We ran r2SCAN on the Ga$_{Hg}$ defect in trigonal BeCdHgSe$_{3}$ (beryllium cadmium mercury selenide) in P3m1, no. 156 (1 out of 4) and found that its unit-cell edge length a is 4.074 angstrom, its cell parameter along the c axis is 10.35 angstrom, its avg. dopant–NN distance (4 neighbors) is 2.467 angstrom and its relative change in volume per atom is -0.584 %.
When the Mo$_{Ta}$ defect in rhombohedral TaNbVN$_{3}$ (tantalum niobium vanadium nitride) in R3, no. 146 (1 out of 4) is calculated with r2SCAN, the unit-cell edge length a is 4.994 angstrom, the cell parameter along the c axis is 8.394 angstrom, the avg. dopant–NN distance (6 neighbors) is 2.168 angstrom and the relative change in volume per atom is -0.737 %.